SnNbSe2 in P-6m2
functional: DFT-r2SCAN
net transport spin polarization along the majority-spin direction: 0.0 %

La3Ru2Ge3 in No. 63
functional: DFT-r2SCAN
net transport spin polarization along the majority-spin direction: 0.0 %
smallest principal plasma frequency: 1.21 eV
maximum directional plasma frequency ω_p,max: 2.44 eV
ρλ product: 33.3 10⁻¹⁶ Ω m²
ρ_0λ along the optimal transport axis: 22.2 10⁻¹⁶ Ω m²
resistivity times electron mean free path along the axis where the product is largest: 59.6 10⁻¹⁶ Ω m²

Zr2PCl2 in No. 164
functional: DFT-r2SCAN
net transport spin polarization along the majority-spin direction: 0.0 %
smallest principal plasma frequency: 0.47 eV
maximum directional plasma frequency ω_p,max: 5.36 eV
ρλ product: 20.4 10⁻¹⁶ Ω m²
ρ_0λ along the optimal transport axis: 13.7 10⁻¹⁶ Ω m²
root-mean-square band velocity at E_F: 7.68 10⁵ m/s

Pd4AuBi2 in C2/m
functional: r2SCAN+rVV10
net transport spin polarization along the majority-spin direction: 0.0 %
root-mean-square band velocity at E_F: 5.49 10⁵ m/s
smallest principal plasma frequency: 3.41 eV
ρλ product: 14.8 10⁻¹⁶ Ω m²
ρ_0λ along the optimal transport axis: 12.6 10⁻¹⁶ Ω m²
resistivity times electron mean free path along the axis where the product is largest: 22.4 10⁻¹⁶ Ω m²

Y3Ni4Ga7 in No. 71
functional: DFT-r2SCAN
net transport spin polarization along the majority-spin direction: 0.0 %
smallest principal plasma frequency: 2.66 eV
maximum directional plasma frequency ω_p,max: 4.93 eV
ρλ product: 14.8 10⁻¹⁶ Ω m²
ρ_0λ along the optimal transport axis: 9.8 10⁻¹⁶ Ω m²
resistivity times electron mean free path along the axis where the product is largest: 28.6 10⁻¹⁶ Ω m²

Zr8Ti2Sb7 in No. 58
functional: DFT-r2SCAN
net transport spin polarization along the majority-spin direction: 0.0 %
smallest principal plasma frequency: 1.69 eV
maximum directional plasma frequency ω_p,max: 1.87 eV
ρλ product: 36.0 10⁻¹⁶ Ω m²
ρ_0λ along the optimal transport axis: 34.5 10⁻¹⁶ Ω m²
resistivity times electron mean free path along the axis where the product is largest: 38.5 10⁻¹⁶ Ω m²

KLa2GeCl2 in No. 164
functional: r2SCAN+rVV10
net transport spin polarization along the majority-spin direction: 0.0 %
root-mean-square band velocity at E_F: 5.54 10⁵ m/s
smallest principal plasma frequency: 0.60 eV
ρλ product: 36.1 10⁻¹⁶ Ω m²
ρ_0λ along the optimal transport axis: 24.4 10⁻¹⁶ Ω m²
resistivity times electron mean free path along the axis where the product is largest: 753.8 10⁻¹⁶ Ω m²

YRuB2 in No. 62
functional: r2SCAN+rVV10
net transport spin polarization along the majority-spin direction: 0.0 %
root-mean-square band velocity at E_F: 1.83 10⁵ m/s
smallest principal plasma frequency: 2.07 eV
ρλ product: 21.6 10⁻¹⁶ Ω m²
ρ_0λ along the optimal transport axis: 19.6 10⁻¹⁶ Ω m²
resistivity times electron mean free path along the axis where the product is largest: 24.5 10⁻¹⁶ Ω m²

Y5In3 in No. 193
functional: DFT-r2SCAN
net transport spin polarization along the majority-spin direction: 0.0 %
smallest principal plasma frequency: 1.62 eV
maximum directional plasma frequency ω_p,max: 1.67 eV
ρλ product: 32.9 10⁻¹⁶ Ω m²
ρ_0λ along the optimal transport axis: 30.3 10⁻¹⁶ Ω m²
resistivity times electron mean free path along the axis where the product is largest: 34.4 10⁻¹⁶ Ω m²

Th2AlH5 in No. 140
functional: r2SCAN+rVV10
net transport spin polarization along the majority-spin direction: 0.0 %
root-mean-square band velocity at E_F: 4.93 10⁵ m/s
smallest principal plasma frequency: 1.90 eV
ρλ product: 45.7 10⁻¹⁶ Ω m²
ρ_0λ along the optimal transport axis: 39.8 10⁻¹⁶ Ω m²
resistivity times electron mean free path along the axis where the product is largest: 64.8 10⁻¹⁶ Ω m²

LuCoC in P42/mmc
functional: r2SCAN+rVV10
net transport spin polarization along the majority-spin direction: -17 %
root-mean-square band velocity at E_F: 3.13 10⁵ m/s
smallest principal plasma frequency: 2.05 eV
ρλ product: 24.5 10⁻¹⁶ Ω m²
ρ_0λ along the optimal transport axis: 22.3 10⁻¹⁶ Ω m²
resistivity times electron mean free path along the axis where the product is largest: 30.6 10⁻¹⁶ Ω m²

Y2AlSi2 in No. 71
functional: DFT-PBE
net transport spin polarization along the majority-spin direction: 0.0 %

Sc7Zr3Si6 in No. 189
functional: DFT-r2SCAN
net transport spin polarization along the majority-spin direction: 0.0 %
smallest principal plasma frequency: 1.07 eV
maximum directional plasma frequency ω_p,max: 1.63 eV
ρλ product: 53.1 10⁻¹⁶ Ω m²
ρ_0λ along the optimal transport axis: 36.7 10⁻¹⁶ Ω m²
resistivity times electron mean free path along the axis where the product is largest: 68.4 10⁻¹⁶ Ω m²

Ca3NiGa3Ge2 in No. 189
functional: DFT-PBE
net transport spin polarization along the majority-spin direction: 0.0 %

Sr2Ca3Ge3 in No. 108
functional: DFT-r2SCAN
net transport spin polarization along the majority-spin direction: 0.0 %
smallest principal plasma frequency: 0.45 eV
maximum directional plasma frequency ω_p,max: 0.48 eV
ρλ product: 521.9 10⁻¹⁶ Ω m²
ρ_0λ along the optimal transport axis: 496.3 10⁻¹⁶ Ω m²
resistivity times electron mean free path along the axis where the product is largest: 535.7 10⁻¹⁶ Ω m²

La6RuPt in No. 11
functional: DFT-r2SCAN
net transport spin polarization along the majority-spin direction: 9 %
smallest principal plasma frequency: 1.79 eV
maximum directional plasma frequency ω_p,max: 1.96 eV
ρλ product: 31.4 10⁻¹⁶ Ω m²
ρ_0λ along the optimal transport axis: 29.1 10⁻¹⁶ Ω m²
resistivity times electron mean free path along the axis where the product is largest: 34.3 10⁻¹⁶ Ω m²

La3Ru in No. 62
functional: DFT-r2SCAN
net transport spin polarization along the majority-spin direction: 0.0 %
smallest principal plasma frequency: 1.68 eV
maximum directional plasma frequency ω_p,max: 1.86 eV
ρλ product: 32.6 10⁻¹⁶ Ω m²
ρ_0λ along the optimal transport axis: 28.5 10⁻¹⁶ Ω m²
resistivity times electron mean free path along the axis where the product is largest: 35.9 10⁻¹⁶ Ω m²

NiGeSi2 in P-3m1
functional: r2SCAN+rVV10
net transport spin polarization along the majority-spin direction: 0.0 %
root-mean-square band velocity at E_F: 5.23 10⁵ m/s
smallest principal plasma frequency: 0.71 eV
ρλ product: 29.6 10⁻¹⁶ Ω m²
ρ_0λ along the optimal transport axis: 20.1 10⁻¹⁶ Ω m²
resistivity times electron mean free path along the axis where the product is largest: 495.5 10⁻¹⁶ Ω m²

SrNi2Ge in No. 194
functional: DFT-r2SCAN
net transport spin polarization along the majority-spin direction: 0.0 %

Sc2ZrReC4 in No. 71
functional: r2SCAN+rVV10
net transport spin polarization along the majority-spin direction: 0.0 %
root-mean-square band velocity at E_F: 4.69 10⁵ m/s
smallest principal plasma frequency: 2.02 eV
ρλ product: 17.8 10⁻¹⁶ Ω m²
ρ_0λ along the optimal transport axis: 9.3 10⁻¹⁶ Ω m²
resistivity times electron mean free path along the axis where the product is largest: 45.0 10⁻¹⁶ Ω m²

Zr3Ga in No. 221
functional: DFT-r2SCAN
net transport spin polarization along the majority-spin direction: 0.0 %
smallest principal plasma frequency: 4.05 eV
maximum directional plasma frequency ω_p,max: 4.05 eV
ρλ product: 14.0 10⁻¹⁶ Ω m²
ρ_0λ along the optimal transport axis: 14.0 10⁻¹⁶ Ω m²
resistivity times electron mean free path along the axis where the product is largest: 14.0 10⁻¹⁶ Ω m²

Ho3Rh2Ge3 in No. 63
functional: r2SCAN+rVV10
net transport spin polarization along the majority-spin direction: 0.0 %
root-mean-square band velocity at E_F: 4.19 10⁵ m/s
smallest principal plasma frequency: 2.21 eV
ρλ product: 25.6 10⁻¹⁶ Ω m²
ρ_0λ along the optimal transport axis: 17.3 10⁻¹⁶ Ω m²
resistivity times electron mean free path along the axis where the product is largest: 36.8 10⁻¹⁶ Ω m²

Zr2Ir in No. 140
functional: r2SCAN+rVV10
net transport spin polarization along the majority-spin direction: 0.0 %

LaHCl in No. 129
functional: DFT-r2SCAN
net transport spin polarization along the majority-spin direction: 0.0 %
smallest principal plasma frequency: 0.61 eV
maximum directional plasma frequency ω_p,max: 2.54 eV
ρλ product: 36.0 10⁻¹⁶ Ω m²
ρ_0λ along the optimal transport axis: 25.3 10⁻¹⁶ Ω m²
resistivity times electron mean free path along the axis where the product is largest: 243.1 10⁻¹⁶ Ω m²

TiNbRe2 in No. 225
functional: DFT-r2SCAN
net transport spin polarization along the majority-spin direction: 0.0 %
smallest principal plasma frequency: 6.77 eV
maximum directional plasma frequency ω_p,max: 6.77 eV
ρλ product: 8.5 10⁻¹⁶ Ω m²
ρ_0λ along the optimal transport axis: 8.5 10⁻¹⁶ Ω m²
resistivity times electron mean free path along the axis where the product is largest: 8.5 10⁻¹⁶ Ω m²

ScReC2 in P63/mmc
functional: DFT-r2SCAN
net transport spin polarization along the majority-spin direction: 0.0 %
smallest principal plasma frequency: 0.28 eV
maximum directional plasma frequency ω_p,max: 2.39 eV
ρλ product: 74.5 10⁻¹⁶ Ω m²
ρ_0λ along the optimal transport axis: 50.0 10⁻¹⁶ Ω m²
Fermi velocity: 5.35 10⁵ m/s

MoPb12S2 in R3m
functional: r2SCAN+rVV10
net transport spin polarization along the majority-spin direction: 0.0 %
root-mean-square band velocity at E_F: 10.56 10⁵ m/s
smallest principal plasma frequency: 1.59 eV
ρλ product: 12.0 10⁻¹⁶ Ω m²
ρ_0λ along the optimal transport axis: 8.3 10⁻¹⁶ Ω m²
resistivity times electron mean free path along the axis where the product is largest: 112.8 10⁻¹⁶ Ω m²

ZrNiSi3 in No. 65
functional: DFT-r2SCAN
net transport spin polarization along the majority-spin direction: 0.0 %
smallest principal plasma frequency: 2.17 eV
maximum directional plasma frequency ω_p,max: 3.76 eV
ρλ product: 28.1 10⁻¹⁶ Ω m²
ρ_0λ along the optimal transport axis: 21.4 10⁻¹⁶ Ω m²
resistivity times electron mean free path along the axis where the product is largest: 52.7 10⁻¹⁶ Ω m²

Ta3TeSe5 in No. 156
functional: r2SCAN+rVV10
net transport spin polarization along the majority-spin direction: 0.0 %
root-mean-square band velocity at E_F: 5.07 10⁵ m/s
smallest principal plasma frequency: 1.86 eV
ρλ product: 15.3 10⁻¹⁶ Ω m²
ρ_0λ along the optimal transport axis: 11.2 10⁻¹⁶ Ω m²
resistivity times electron mean free path along the axis where the product is largest: 56.5 10⁻¹⁶ Ω m²

CuZr3Te6 in P31m
functional: DFT-r2SCAN
net transport spin polarization along the majority-spin direction: 0.0 %
smallest principal plasma frequency: 1.18 eV
maximum directional plasma frequency ω_p,max: 2.54 eV
ρλ product: 44.4 10⁻¹⁶ Ω m²
ρ_0λ along the optimal transport axis: 33.2 10⁻¹⁶ Ω m²
resistivity times electron mean free path along the axis where the product is largest: 137.9 10⁻¹⁶ Ω m²

TiVGa in Cmcm
functional: DFT-PBE
net transport spin polarization along the majority-spin direction: 0.0 %

TaSi in Cmcm
functional: DFT-r2SCAN
net transport spin polarization along the majority-spin direction: 0.0 %
smallest principal plasma frequency: 4.93 eV
maximum directional plasma frequency ω_p,max: 7.19 eV
ρλ product: 9.7 10⁻¹⁶ Ω m²
ρ_0λ along the optimal transport axis: 6.2 10⁻¹⁶ Ω m²
resistivity times electron mean free path along the axis where the product is largest: 14.3 10⁻¹⁶ Ω m²